Calculated properties

compound; space group; system; theory; remark; result
bixbyite In2O3; -; C–Ti defect pair (C(O)–Ti(In)), charge +2, spin 1/2, on the In site with 6 O at a mean 2.19 Å, about C1 symmetry, nucleus: O with 4 In at 2.11 to 2.25 Å, 3.45 Å from the atom with the most spin; PBEsol on HSE06 geometries; -; "isotropic ¹⁷O hyperfine constant A_iso -8.77 MHz; A_dip(¹⁷O) (A∥ = A_iso + 2A_dip) -4.06 MHz; ¹⁷O CQ 1.68 MHz; atomic spin population (Voronoi partitioning) 0.027 electrons"
NH-precovered Ir(211) (7.7 NH per nm²) with adsorbed Ir(CH2CHCH2)3; -; 1.82 nm² cell; r²SCAN+rVV10//rev-vdW-DF2; a rough estimate, and no saddle; E_pen through the adlayer (relative to the gas phase) -0.09 eV
bare β-Mo2N(001); -; ordered monolayer of the amine C8H19N (R-NH2 → RNH2*, R = octyl); rev-vdW-DF2; "not checked against measurements; r2SCAN+rVV10's magnetism here may be an artefact; the uncoated surface has a lower, rebuilt form; a small difference, which magnifies errors"; reaction energy per additional molecule as coverage goes from 3.69 to 5.54 nm⁻² (negative if favourable) -1.4 eV
β-N4Si3; P63/m; Si–Ti defect pair (Si(N)–Ti(Si)), charge +2, spin 3/2, on the N site with 3 Si at a mean 1.74 Å, about Cs symmetry, nucleus: N with 3 Si at 1.72 to 1.76 Å, 3.34 Å from the atom with the most spin, mean of 2 alike; HSE06; the ground state is unsure; "isotropic ¹⁴N hfcc 5.09 MHz; ¹⁴N dipolar HFCC A_dip (A∥ = A_iso + 2A_dip) 0.58 MHz; quadrupolar coupling constant CQ for nitrogen-14 -2.38 MHz; asymmetry of the EFG tensor 0.16; atomic spin population (Voronoi partitioning) 0.040 electrons; local s-channel spin population (PAW-sphere projection) 0.005 electrons"
the aqueous reaction S(O)2(OH)(OOH) + Ge(OH)(GeH3)3 → H2SO4 + Ge(OH)(GeH3)2(OGeH3); -; undissociated molecules at 1 mol/L in pure water, no explicit solvent; ωB97M-V/C-PCM//B3LYP-D4; checked against only a few measurements; free energy of reaction ΔGr (T = 25 °C) -379.7 kJ mol⁻¹
Si vacancy with added 4 H near the interface of HfO2/SiO2 on Si0.75Ge0.25(001) strained to Si; -; 3.1 Å into the Si0.75Ge0.25 from interface 1, the upper (001) face of Si0.75Ge0.25 against SiO2; HSE06; "one site in one model; the defect moves or rebonds away from this site; not checked against measurements"; "Eb relative to 4 isolated H atoms (Eb > 0 if bound), EF at midgap of Si0.75Ge0.25 12.20 eV; binding energy w.r.t. 4 gas-phase H atoms (positive when bound), Fermi level at the conduction band edge of Si0.75Ge0.25 11.29 eV"
a-InGaZnO (In:Ga:Zn = 4:1:1); -; O atom (bonded to 1 In, 1 Ga and 1 Zn at 1.85 to 2.17 Å), defect-free, quenched sample 6; HSE06 on r²SCAN geometries; "such values missed their lab check; a learned potential made the glass"; ¹⁷O quadrupole coupling C_Q (eQV_zz/h) 2.75 MHz
uncovered monoclinic ZrO2 (-111); -; ligand transfer O* + BBr3 → O-BBr2* + Br*, which hands Br to a top Zr atom (originally bonded to 6 O), 1.33 nm² cell; HSE06-D3(BJ)//r²SCAN+rVV10; "not checked against measurements; the ligand ends on another atom"; energy of the product relative to the separated reactants -3.61 eV
RuF5 on Ru/Si-terminated CsCl-type RuSi(110) precovered with 10.3 H atoms per square nanometre; -; 0.97 nm² cell; r²SCAN+rVV10//rev-vdW-DF2; "the same calculation in rev-vdW-DF2 missed its lab check on clean surfaces; the layer rearranges into a higher form than its reference, and a lower one may exist; it may split as it lands; an adsorbed state may be short-lived"; weakening of adsorption relative to the clean surface (positive if weaker) -0.10 eV
amorphous indium zinc oxide with an atomic In:Zn ratio of 2:1; -; "In atom (bonded to 5 O; 3.82 Å from the defect) at an O vacancy holding two H (charge 0; as two H on metals; the missing O was bonded to 4 In; nearest metals In at 1.7 Å, In at 2.4 Å, In at 2.4 Å, In at 2.8 Å and Zn at 3.7 Å)"; LAK on r²SCAN geometries; "such values missed their lab check, which had only other elements; a learned potential made the glass; includes a lasting rearrangement of the glass"; ¹¹⁵In NMR quadrupolar coupling parameter C_Q -194 MHz
Pt(111) surface, no adsorbates or surface termination groups; -; "reaction C5H5* + H* → CpH (ligand's removal by adsorbed hydrogen; following CpH → C5H5* + H*), 1.07 nm² cell"; rev-vdW-DF2//r²SCAN+rVV10; "not checked against measurements; its electronic state is in doubt"; "energy barrier 0.84 eV; activation energy of the reverse reaction starting from the adsorbed products 0.77 eV; overall barrier height, largest energy difference between any state and a later, higher one, counting desorption 2.28 eV"
hydroxylated monoclinic HfO2(-111), with 2.3 terminal OH and 2.3 bridging OH per nm²; -; "Hf atom (in C8H19HfO3; bonded to 3 O, and to 2 O of the surface) of the adsorbed product of the step O-Hf(OtBu)3* + H2O → O-Hf(OH)(OtBu)2* + tBuOH (earlier: Hf(OtBu)4 binds at O-H and loses OtBu as tBuOH), coverage 0.76 per nm²"; r²SCAN ΔSCF on r²SCAN+rVV10 geometries; "its lab check passed, but had no case like this; the product may have lower forms; less sure for a transition metal in a compound"; "Hf 4f7/2 core-level shift with respect to the substrate line 0.04 eV; initial-state term of ΔEB(Hf 4f7/2) relative to the substrate line -0.27 eV; final-state (screening) contribution to the Hf 4f7/2 binding energy shift from the substrate line 0.31 eV"
α-cristobalite SiO2(101) with 4.9 single silanols per nm²; -; band of the O-H stretch of OH bonded to Hf (one mode per cell) at the reacting site before the step O-HfCl2(OH)* + H2O → O-HfCl(OH)2* + HCl (earlier: HfCl4 binds at O-H and loses Cl as HCl, then H2O replaces the grafted group's Cl with OH, releasing HCl), 1.6 nm² cell; PBEsol; such values missed their lab check in r2SCAN+rVV10; harmonic frequency 3700 cm-1
gas-phase ion-pair formation e⁻ + AsMe2(OtBu) → AsMe(OtBu)⁺ + CH3⁻ + e⁻; -; -; CCSD(T)//ωB97X-D3(BJ); not checked against measurements; thermochemical threshold at 0 K 9.64 eV
gaseous SiHClBr2; -; name: dibromochlorosilane; binary-encounter-Bethe (BEB) theory on G0W0 levels//ωB97X-D3(BJ); this method missed its lab check; total electron-impact ionization cross section at the peak 14.9 Å²
hydroxylated h-La2O3(0001) (10.0 OH nm⁻²); -; "band of the bend of OH bonded to Hf and two La (the 2nd highest in wavenumber of 3 such; one mode per cell) at the reacting site before the step O-H* + O-HfCl3* → (O)2HfCl2* + HCl (earlier: HfCl4 binds at O-H and loses Cl as HCl), 1.2 nm² cell"; rev-vdW-DF2; "not checked against measurements; one of several forms of this termination"; integrated IR absorption intensity per cell, polarised along the surface normal 7.0 km/mol